amorphous InGaZnO4, Ga atom (bonded to 4 O; 3.83 Å from the defect) at interstitial H (charge -1; as a hydroxyl; nearest metals Zn at 2.5 Å, Zn at 2.6 Å, In at 2.6 Å, In at 2.8 Å and Ga at 2.9 Å) by DFT-r2SCAN (remark: not checked against measurements; a learned potential made the glass; metals trap two of the electrons, and in HSE06 such forms are almost never as stable as charge +1; includes a lasting rearrangement of the glass; without the cell's charged background, about 0.2 eV higher per unit of positive charge; with the core hole its sign may differ) -> initial-state Ga 1s binding energy relative to the average for gallium in the defect-free film -0.23 eV, defect-induced initial-state shift in the Ga 1s binding energy of the same atom -0.23 eV